First-principles data

1. Hf3Ti3Ni4Zn2 in I4mm, I4mm order with 78% unlike pairs: OFR2 (remark: doubtful: it includes the strain energy of another functional's geometry) energy relative to the I4/mmm ordering with 100% unlike pairs 2.643 meV per atom
2. tetragonal Sc₃IrRhPb in I4/mmm, ordered I4/mmm structure with 80% unlike-atom pairs: PET-OMat-S (machine-learned potential) energy relative to the I4/mmm ordering with 100% unlike pairs 0.705 meV per atom